formula  symmetry  system  theory  ⟨Γ/ω⟩ (phonon BTE, r2SCAN, 200 K) [%]
La₃Sc₂Al₃O₁₂  Ia3̄d  temperature: 200  Boltzmann equation in r2SCAN  0.77